Relaxed structures from a DFT study of Ge on As's site at the Ga core of the 30° Shockley partial in GaAs (F-43m)

They can include metastable forms and reference structures, such as a clean host or a free molecule. Learned potentials proposed many of the starting structures, and made any amorphous part.

The defect in the dipole's cell (As287Ga288Ge, charge +2, net moment 0.7 μB), relaxed in r2SCAN:
576
Lattice="21.4436 -19.6645 0.9696 20.3312 19.6645 -0.8532 0 0 16.0337" pbc="T T T"
As 12.493 9.398 -0.357
Ga 28.723 10.221 -0.29
As 17.195 6.131 -0.184
Ga 26.45 6.947 -0.191
As 19.486 9.396 -0.17
As 26.424 9.394 -0.208
Ga 14.825 10.214 -0.241
Ga 21.8 10.211 -0.162
As 14.851 12.677 -0.224
Ga 24.11 13.48 -0.159
As 21.911 2.851 -0.062
Ga 17.261 3.68 -0.113
Ga 24.21 3.674 -0.079
As 24.149 6.124 -0.146
Ga 19.513 6.942 -0.15
As 21.8 12.666 -0.135
Ga 17.183 13.491 -0.147
As 17.237 15.942 -0.085
As 24.132 15.934 -0.089
Ga 19.563 16.789 -0.042
As 12.972 -0.458 0.144
Ga 15.218 0.412 0.058
Ga 22.033 0.4 0.057
Ga 12.989 -2.918 0.287
Ga 26.849 -2.876 0.266
As 29.289 -6.953 0.414
As 31.642 -3.614 0.433
Ga 10.73 -6.304 0.467
Ga 31.618 -6.1 0.508
As 10.758 -3.896 0.473
As 8.393 -7.011 0.59
Ga 6.097 -2.901 0.711
Ga 34.002 -2.809 0.834
As 6.138 -0.428 0.848
Ga 3.899 0.442 0.95
As 41.194 -0.411 1.081
Ga 38.879 0.415 1.083
As 34.114 -0.356 1.239
As 4.221 2.883 1.195
Ga 6.582 3.683 1.263
As 6.638 6.14 1.369
Ga 34.492 3.767 1.501
As 34.531 6.204 1.54
Ga 8.983 6.92 1.56
Ga 11.328 10.241 1.621
As 11.428 2.805 1.683
As 32.194 2.998 1.699
As 13.689 6.125 1.723
Ga 29.898 7.016 1.694
As 29.89 9.448 1.7
As 9.581 -0.623 1.76
Ga 13.744 3.67 1.8
As 27.617 6.144 1.806
Ga 16.016 6.942 1.804
As 15.999 9.399 1.776
As 22.958 9.393 1.84
Ga 18.324 10.21 1.831
Ga 25.266 10.207 1.805
As 25.259 12.657 1.828
As 18.435 2.856 1.916
As 25.374 2.856 1.931
Ga 20.744 3.672 1.931
Ga 27.662 3.693 1.887
As 20.678 6.124 1.864
Ga 22.988 6.94 1.858
As 18.339 12.666 1.858
Ga 20.655 13.491 1.878
Ga 23.021 16.776 1.943
As 30.026 -0.418 2.017
As 20.704 15.948 1.953
As 16.285 -0.415 2.118
As 23.207 -0.424 2.072
Ga 11.765 0.393 2.076
Ga 18.584 0.408 2.078
Ga 25.495 0.405 2.055
As 18.737 -16.789 2.206
Ga 21.042 -15.952 2.163
As 21.112 -13.498 2.248
As 21.042 -3.686 2.199
Ga 16.413 -2.867 2.22
Ga 23.352 -2.875 2.207
Ga 16.507 -12.66 2.309
Ga 23.431 -12.684 2.259
As 16.506 -10.212 2.335
As 23.452 -10.228 2.292
Ga 18.817 -9.402 2.292
Ga 25.776 -9.421 2.337
As 18.791 -6.95 2.277
As 25.765 -6.964 2.315
Ga 21.103 -6.139 2.263
As 14.12 -3.702 2.307
As 28.044 -3.692 2.305
Ga 30.359 -2.84 2.347
Ga 14.159 -6.154 2.352
Ga 28.088 -6.151 2.39
Ga 9.555 -3.01 2.403
Ga 32.153 0.651 2.39
As 30.449 -10.267 2.489
Ga 11.877 -9.431 2.468
As 11.863 -6.992 2.494
As 32.794 -6.946 2.543
Ga 7.232 -6.201 2.609
Ga 35.135 -6.154 2.739
As 7.248 -3.758 2.661
Ga 7.489 0.412 2.74
As 35.195 -3.691 2.814
Ga 37.554 -2.882 2.9
As 2.834 -0.425 2.96
Ga 0.551 0.421 3.003
As 37.793 -0.428 3.117
Ga 35.511 0.37 3.189
As 7.796 2.824 3.256
As 35.625 2.86 3.444
Ga 10.17 3.58 3.609
As 10.164 6.065 3.596
Ga 33.381 7.005 3.56
Ga 31.082 3.858 3.707
As 31.054 6.269 3.689
Ga 12.492 6.922 3.701
As 12.495 9.397 3.651
Ga 28.732 10.234 3.723
As 14.929 2.852 3.849
As 17.189 6.125 3.826
Ga 26.457 6.957 3.813
As 19.488 9.394 3.839
As 26.429 9.406 3.801
Ga 14.826 10.212 3.767
Ga 21.803 10.213 3.847
As 14.849 12.676 3.785
Ga 24.126 13.49 3.85
As 21.917 2.854 3.947
As 28.843 2.866 3.866
Ga 17.253 3.671 3.899
Ga 24.215 3.676 3.927
As 24.156 6.129 3.863
Ga 19.509 6.938 3.86
As 21.813 12.671 3.873
Ga 17.181 13.484 3.862
As 17.237 15.942 3.942
As 24.176 15.949 3.919
Ga 28.907 0.389 4.037
Ga 19.564 16.775 3.972
As 19.77 -0.417 4.079
As 26.629 -0.425 4.09
Ga 15.061 0.408 4.091
Ga 22.062 0.404 4.069
As 22.189 -16.782 4.159
Ga 17.589 -15.951 4.212
Ga 24.516 -15.953 4.175
As 17.581 -3.688 4.222
As 24.529 -3.695 4.233
Ga 19.882 -2.869 4.195
As 12.736 -0.436 4.199
As 17.645 -13.495 4.296
As 24.588 -13.499 4.266
Ga 19.958 -12.679 4.259
Ga 26.92 -12.69 4.332
As 19.97 -10.223 4.293
Ga 22.287 -9.411 4.292
As 15.331 -6.958 4.341
As 22.267 -6.956 4.277
Ga 17.635 -6.139 4.283
Ga 24.587 -6.15 4.304
Ga 12.942 -2.884 4.299
Ga 26.843 -2.873 4.272
As 13.053 -10.229 4.438
As 26.952 -10.228 4.355
Ga 15.355 -9.404 4.35
As 29.298 -6.942 4.416
As 31.659 -3.591 4.411
Ga 29.286 -9.418 4.465
Ga 10.67 -6.136 4.485
Ga 31.627 -6.08 4.506
As 10.637 -3.659 4.496
As 8.382 -6.986 4.602
Ga 6.167 -2.904 4.715
Ga 34.045 -2.855 4.821
As 6.412 -0.441 4.811
Ga 4.085 0.416 4.929
Ga 32.256 0.658 4.881
As 41.165 -0.424 5.1
As 34.385 -0.432 5.219
Ga 38.885 0.419 5.157
As 4.249 2.872 5.195
Ga 6.598 3.673 5.257
As 6.648 6.134 5.366
Ga 34.526 3.77 5.461
As 34.545 6.206 5.537
As 32.244 2.984 5.647
Ga 8.988 6.921 5.56
Ga 11.328 10.242 5.626
As 11.386 2.782 5.714
As 13.677 6.109 5.736
Ga 29.898 7.019 5.71
As 29.89 9.45 5.717
Ga 13.723 3.646 5.818
Ga 27.668 3.693 5.844
As 27.617 6.145 5.811
Ga 16.007 6.933 5.813
As 15.995 9.393 5.785
As 22.957 9.391 5.849
Ga 18.321 10.207 5.838
Ga 25.264 10.203 5.814
As 25.255 12.651 5.844
As 18.438 2.857 5.923
As 25.379 2.858 5.939
Ga 20.746 3.672 5.937
As 20.68 6.124 5.872
Ga 22.988 6.94 5.864
As 18.339 12.666 5.865
Ga 20.659 13.488 5.885
Ga 23.029 16.781 5.94
As 30.258 -0.351 6.002
As 20.712 15.946 5.96
As 16.306 -0.421 6.067
As 23.21 -0.421 6.101
Ga 18.596 0.409 6.054
Ga 25.501 0.407 6.081
As 18.727 -16.783 6.201
Ga 21.043 -15.953 6.172
As 21.046 -3.684 6.214
Ga 16.414 -2.872 6.214
Ga 23.356 -2.873 6.219
As 21.109 -13.497 6.256
Ga 16.516 -12.653 6.312
Ga 23.429 -12.677 6.269
As 16.51 -10.207 6.347
As 23.454 -10.22 6.299
Ga 18.821 -9.398 6.302
Ga 25.781 -9.411 6.347
As 25.778 -6.951 6.321
As 18.793 -6.947 6.291
Ga 14.163 -6.157 6.346
Ga 21.105 -6.137 6.275
As 14.121 -3.706 6.285
As 28.077 -3.667 6.301
Ga 30.397 -2.795 6.327
Ga 11.628 0.382 6.272
Ga 11.877 -9.433 6.439
As 11.866 -6.996 6.435
Ga 28.105 -6.133 6.391
As 30.451 -10.267 6.493
As 32.792 -6.944 6.546
Ga 7.226 -6.213 6.633
Ga 9.523 -3.008 6.622
As 7.224 -3.774 6.71
Ga 35.135 -6.171 6.756
As 35.192 -3.71 6.833
Ga 37.543 -2.892 6.927
As 2.863 -0.416 6.906
Ga 7.352 0.433 6.94
Ga 0.571 0.421 6.981
As 37.763 -0.432 7.16
Ga 35.507 0.453 7.207
As 9.518 -0.616 7.251
As 7.759 2.851 7.284
As 35.632 2.904 7.444
Ga 10.149 3.599 7.631
Ga 31.078 3.773 7.649
As 10.155 6.077 7.607
Ga 33.384 7.014 7.554
As 31.077 6.209 7.683
Ga 12.488 6.926 7.71
As 12.493 9.4 7.657
Ga 28.723 10.222 7.736
As 17.193 6.132 7.834
Ga 26.451 6.947 7.818
As 19.486 9.393 7.847
As 26.424 9.394 7.81
Ga 14.827 10.208 7.779
As 14.853 12.671 7.8
As 14.948 2.85 7.855
As 28.826 2.893 7.863
Ga 17.259 3.681 7.904
Ga 24.212 3.676 7.93
As 24.15 6.126 7.872
Ga 19.512 6.941 7.866
Ga 21.8 10.21 7.855
As 21.802 12.665 7.885
Ga 17.185 13.483 7.872
Ga 24.111 13.479 7.86
As 24.134 15.933 7.932
Ga 29.02 0.452 7.966
As 21.913 2.853 7.956
As 17.246 15.942 7.956
Ga 19.579 16.778 7.984
As 19.734 -0.413 8.094
As 26.73 -0.414 8.078
Ga 15.215 0.412 8.075
Ga 22.036 0.402 8.083
As 22.194 -16.784 8.163
Ga 24.524 -15.957 8.175
Ga 17.611 -15.945 8.226
As 17.566 -3.682 8.233
As 24.551 -3.683 8.239
Ga 19.871 -2.865 8.203
As 12.97 -0.458 8.161
As 17.652 -13.491 8.302
As 24.59 -13.501 8.267
Ga 19.965 -12.675 8.27
Ga 26.924 -12.701 8.334
As 19.977 -10.22 8.301
Ga 22.293 -9.406 8.301
As 22.279 -6.95 8.284
Ga 17.625 -6.134 8.292
Ga 24.599 -6.141 8.309
Ga 12.988 -2.918 8.305
Ga 26.872 -2.868 8.269
As 13.033 -10.207 8.443
As 26.952 -10.235 8.361
Ga 15.345 -9.4 8.357
As 15.317 -6.952 8.352
As 29.294 -6.948 8.423
As 31.638 -3.609 8.414
Ga 29.284 -9.425 8.472
Ga 10.729 -6.303 8.486
Ga 31.623 -6.1 8.516
As 10.757 -3.896 8.491
As 8.393 -7.01 8.613
Ga 6.098 -2.901 8.73
Ga 34.003 -2.901 8.827
As 6.141 -0.428 8.867
Ga 3.903 0.442 8.973
As 41.211 -0.421 9.11
As 34.294 -0.434 9.161
Ga 38.92 0.415 9.169
As 4.221 2.883 9.214
Ga 6.583 3.683 9.28
As 6.637 6.139 9.386
Ga 34.557 3.781 9.479
As 34.542 6.212 9.538
Ga 32.229 0.659 9.607
Ga 8.982 6.919 9.576
Ga 11.326 10.236 9.637
As 11.427 2.805 9.7
As 32.237 3.041 9.682
As 13.688 6.126 9.74
Ga 29.911 6.992 9.704
As 29.896 9.43 9.719
As 9.581 -0.623 9.778
Ga 13.742 3.67 9.817
As 27.621 6.147 9.818
Ga 16.014 6.942 9.823
As 15.998 9.399 9.797
Ga 18.323 10.207 9.847
Ga 25.265 10.207 9.821
As 25.26 12.656 9.847
As 18.433 2.857 9.933
As 25.379 2.856 9.942
Ga 20.742 3.674 9.945
Ga 27.659 3.7 9.863
As 20.677 6.125 9.881
Ga 22.986 6.942 9.874
As 22.957 9.393 9.857
As 18.338 12.662 9.875
Ga 20.655 13.489 9.898
As 20.704 15.945 9.982
Ga 23.021 16.774 9.963
As 16.281 -0.416 10.135
As 23.238 -0.419 10.087
As 30.145 -0.412 10.074
Ga 11.765 0.393 10.093
Ga 18.578 0.409 10.094
Ga 25.539 0.407 10.06
As 18.736 -16.785 10.215
Ga 21.053 -15.956 10.185
As 21.051 -3.682 10.215
Ga 16.411 -2.868 10.237
Ga 23.364 -2.871 10.221
As 21.112 -13.5 10.266
Ga 16.521 -12.653 10.319
Ga 23.433 -12.683 10.277
As 16.51 -10.208 10.349
As 23.455 -10.225 10.308
Ga 18.822 -9.398 10.307
As 25.775 -6.955 10.33
As 18.796 -6.947 10.293
Ga 21.109 -6.135 10.279
As 14.118 -3.703 10.324
As 28.07 -3.678 10.316
Ga 25.78 -9.416 10.353
Ga 14.158 -6.156 10.369
Ga 28.102 -6.146 10.402
Ga 9.555 -3.01 10.421
Ga 30.407 -2.873 10.371
As 30.447 -10.269 10.505
Ga 11.878 -9.436 10.482
As 11.863 -6.996 10.511
As 32.789 -6.95 10.558
Ga 7.231 -6.2 10.629
As 7.249 -3.757 10.681
Ga 35.13 -6.169 10.765
As 35.179 -3.703 10.842
Ga 7.491 0.412 10.758
Ga 37.537 -2.891 10.936
As 2.835 -0.426 10.979
Ga 0.554 0.42 11.043
As 37.734 -0.426 11.141
Ga 35.47 0.458 11.211
As 7.796 2.824 11.273
As 35.627 2.908 11.468
Ga 10.17 3.58 11.626
As 10.163 6.065 11.613
Ga 33.394 6.991 11.571
Ga 31.044 3.795 11.716
As 31.074 6.219 11.7
Ga 12.491 6.921 11.718
As 12.492 9.395 11.669
Ga 28.734 10.227 11.737
As 17.188 6.125 11.844
Ga 26.455 6.956 11.827
As 26.43 9.404 11.816
Ga 14.822 10.213 11.788
As 14.842 12.677 11.813
As 14.928 2.852 11.865
As 28.804 2.892 11.884
Ga 17.252 3.671 11.916
Ga 24.212 3.679 11.938
As 24.154 6.129 11.877
Ga 19.508 6.94 11.877
As 19.486 9.395 11.856
Ga 21.802 10.214 11.864
As 21.812 12.671 11.893
Ga 17.176 13.485 11.874
Ga 24.125 13.49 11.867
As 24.177 15.948 11.938
As 21.916 2.854 11.959
As 17.22 15.933 11.971
Ga 19.543 16.784 11.99
As 19.77 -0.418 12.088
As 26.686 -0.425 12.1
Ga 15.058 0.408 12.108
Ga 22.063 0.404 12.072
Ga 28.956 0.455 12.057
As 22.188 -16.782 12.184
Ga 24.515 -15.954 12.195
Ga 17.616 -15.945 12.242
As 17.581 -3.69 12.237
As 24.543 -3.688 12.248
Ga 19.882 -2.869 12.208
As 12.734 -0.437 12.215
As 17.647 -13.49 12.312
As 24.586 -13.499 12.285
Ga 19.962 -12.675 12.279
Ga 26.917 -12.693 12.349
As 19.972 -10.219 12.309
Ga 22.29 -9.407 12.309
As 22.273 -6.951 12.292
Ga 17.635 -6.141 12.298
Ga 24.594 -6.146 12.319
Ga 12.941 -2.885 12.316
Ga 26.865 -2.879 12.288
As 26.948 -10.231 12.372
Ga 15.354 -9.411 12.366
As 15.33 -6.963 12.357
As 29.288 -6.953 12.436
As 31.636 -3.63 12.448
As 13.051 -10.241 12.451
Ga 29.281 -9.428 12.482
Ga 10.671 -6.14 12.501
Ga 31.619 -6.118 12.533
As 10.637 -3.662 12.513
As 8.383 -6.992 12.618
Ga 6.166 -2.903 12.732
Ga 33.996 -2.893 12.848
As 6.413 -0.44 12.828
Ga 4.086 0.414 12.947
As 41.126 -0.413 13.11
As 34.252 -0.428 13.174
Ga 38.822 0.409 13.231
As 4.248 2.871 13.213
Ga 6.596 3.671 13.274
As 6.645 6.132 13.383
Ga 34.545 3.78 13.517
Ga 32.2 0.662 13.647
As 34.538 6.212 13.564
Ga 8.985 6.917 13.578
Ga 11.323 10.232 13.647
As 11.387 2.782 13.731
As 32.223 3.045 13.714
Ga 29.905 6.997 13.726
As 29.894 9.434 13.725
Ga 13.724 3.646 13.835
As 13.677 6.109 13.753
As 27.614 6.151 13.827
Ga 16.007 6.934 13.831
As 15.995 9.394 13.802
Ga 25.264 10.202 13.831
As 18.439 2.856 13.938
Ga 27.643 3.706 13.893
As 20.68 6.124 13.888
Ga 22.988 6.939 13.881
As 22.957 9.39 13.865
Ga 18.32 10.21 13.855
As 25.254 12.65 13.86
As 18.336 12.667 13.88
Ga 20.654 13.494 13.9
As 25.365 2.856 13.951
Ga 20.747 3.672 13.952
As 20.705 15.952 13.973
Ga 23.023 16.783 13.954
As 16.305 -0.422 14.081
As 23.204 -0.424 14.099
As 30.122 -0.418 14.104
Ga 18.596 0.407 14.066
Ga 25.492 0.405 14.079
As 18.728 -16.783 14.227
Ga 21.036 -15.946 14.195
As 21.044 -3.686 14.228
Ga 16.413 -2.873 14.229
Ga 23.355 -2.875 14.232
As 21.108 -13.492 14.277
Ga 16.519 -12.658 14.338
Ga 23.427 -12.676 14.288
As 23.452 -10.22 14.317
Ga 18.819 -9.401 14.32
As 25.771 -6.956 14.341
As 18.791 -6.949 14.307
Ga 21.104 -6.14 14.291
As 14.121 -3.709 14.301
As 28.061 -3.682 14.333
Ga 11.629 0.383 14.289
As 16.508 -10.211 14.365
Ga 25.778 -9.416 14.365
Ga 14.163 -6.161 14.362
Ga 28.099 -6.148 14.417
Ga 30.397 -2.879 14.399
As 30.446 -10.273 14.512
Ga 11.878 -9.442 14.456
As 11.866 -7.003 14.45
As 32.781 -6.959 14.573
Ga 7.226 -6.213 14.646
Ga 9.523 -3.009 14.638
As 7.224 -3.774 14.726
Ga 35.112 -6.155 14.776
As 35.163 -3.697 14.866
Ga 37.506 -2.837 14.932
As 2.856 -0.414 14.917
Ga 0.557 0.415 14.988
Ga 7.352 0.433 14.957
Ge 37.658 -0.423 15.176
As 9.518 -0.617 15.268
Ga 35.406 0.439 15.322
As 7.759 2.851 15.301
As 35.598 2.906 15.503
Ga 10.149 3.598 15.648
As 10.155 6.076 15.624
Ga 33.377 7.01 15.593
As 31.065 6.214 15.714
Ga 12.488 6.925 15.728
Ga 31.046 3.78 15.768
As 14.95 2.85 15.872
As 28.794 2.891 15.893
As 19.732 -0.416 16.105
As 26.648 -0.425 16.093
Ga 28.91 0.451 16.059
As 22.19 -16.786 16.179
Ga 24.518 -15.959 16.191
As 17.564 -3.683 16.248
Ga 19.87 -2.867 16.218
Ga 17.592 -15.96 16.254
As 17.644 -13.5 16.328
As 24.588 -13.503 16.284
Ga 19.955 -12.678 16.29
As 19.971 -10.223 16.319
Ga 22.288 -9.411 16.32
As 22.27 -6.956 16.302
Ga 17.624 -6.137 16.309
Ga 24.589 -6.149 16.329
As 24.533 -3.693 16.257
Ga 26.922 -12.703 16.351
As 26.95 -10.238 16.379
Ga 15.343 -9.404 16.378
As 15.315 -6.954 16.369
As 13.03 -10.21 16.464
Ga 29.282 -9.428 16.491
